Calculated properties

r2SCAN+D4 gives PH<sub>4</sub>F (R3m) a V/N of 11.2 A^3/atom. HSEsol predicts that K2LiScP2 (P-4m2) has a theoretical VBM–CBM gap of 2.37 eV.